First-principles data

CaCd2In (Fm-3m) | r²SCAN | net magnetization: 0.00 μ_B/atom
Ti7C (P3m1) | PBEsol | resistivity of a square wire of width 8 nm at 300 K: 61.6 uOhm cm
ScCuGe (P6_3mc) | r²SCAN | theoretical density: 6.15 g/cm3 | crystal binding energy relative to isolated atoms: 4.64 eV atom⁻¹ | Fermi-level density of states: 0.12 per eV per atom
KIrPbH6 (F-43m) | at 0 K, r2SCAN | largest clamped electro-optic coefficient: 45.47 pm/V | max. n³r^S/ε (ε parallel to the field): 16.77 pm/V | clamped n³r along the optimal direction: 500.6 pm/V
purple plague (AuAl2) (Fm-3m), element: Al | r2SCAN, harmonic | minimum optical phonon frequency at q = 0 (r2SCAN, imaginary given as negative): 231 cm-1 | max. phonon frequency at q = 0 (r2SCAN, without NAC): 260 cm-1 | DFT (r2SCAN) frequency of the lowest-lying period-doubling lattice mode (imaginary taken as negative): 64 cm-1 | wavenumber of the largest imaginary mode at the r²SCAN level (written as negative, 0 if absent): 0 cm-1 | maximum phonon energy ħω_max (r²SCAN): 326 cm-1 | centre of gravity of the r²SCAN vibrational density of states: 204 cm-1
pyrite-type CdS2 | HSE06 | theoretical Eg: 2.19 eV
ordered Na0.25Li0.75I (P3m1) | r2SCAN+rVV10 | ε(0): 5.2
PtAuSn2 (P-3m1) | r²SCAN | ρ(300 K) for 8 nm × 8 nm wire from r2SCAN: 31.0 uOhm cm